DFT results

We ran ωB97X-D3(BJ) on the ligand redistribution MoH(O)<sub>2</sub>Cl(g) + SiH<sub>4</sub>(g) → MoH<sub>2</sub>(O)<sub>2</sub>(g) + SiH<sub>3</sub>Cl(g) and found that its reaction entropy at 298 K and 1 bar is 6.3 J/(mol K) and its zero-point contribution to the reaction enthalpy is 1.1 kJ/mol.